- L10 CuNi (P4/mmm): DFT (PBE) (remark: doubtful: it includes the strain energy of another functional's geometry) ΔH_mix from the Fm-3m end members Cu and Ni 56.69 meV per atom